Computed values

crystal	symmetry	system	method	result
Pt2ScYMg	I-4m2, No. 119	+0.5% (001) biaxial strain	r²SCAN	lattice parameter a 4.147 Å; lattice parameter c 12.13 Å; calculated density 8.729 g cm⁻³; average nearest-neighbor distance ⟨d_NN⟩ 2.778 Å; d_min(Y–first shell) 3.217 Å; maximum first-shell Y–neighbour separation r_max 3.217 Å
ordered Cs0.75K0.25H	Cmmm, No. 65	-	HSEsol	mean atomic volume 28.7 Å³/atom
AuPdLaCa	F-43m, No. 216	-	GGA-PBEsol	elastic stiffness coefficient c44 23.79 GPa; direction-averaged ω_p 4.862 eV; directionally averaged resistivity–mean free path product 12.42 10⁻¹⁶ Ω m²; Voigt-Reuss-Hill Poisson ratio ν_VRH 0.350; polycrystalline longitudinal sound velocity 3.470 km s⁻¹; isotropic aggregate V_S 1.665 km s⁻¹
InAl2Ga3N6	P1	-	optB88-vdW	hole eff. mass (directional harmonic avg.) 0.520 m_e
KGeO6I	P312, No. 149	-	MS0	formation energy from the elements -1.26 eV per atom
ordered Mg0.4Zn0.6S0.2Te0.8	R3m, No. 160	-	HSE	calculated E_g 2.13 eV
ordered BaZr0.5Ti0.5N2	P4mm, No. 99	-	MN15-L	hole eff. mass (directional harmonic avg.) 0.543 m_e
Cu2SrSiSe2Te2	C2, No. 5	keeping the BaCu2SiSe2Te2 lattice	r²SCAN	lowest zone-center optical phonon frequency (negative if imaginary) 42.91 cm⁻¹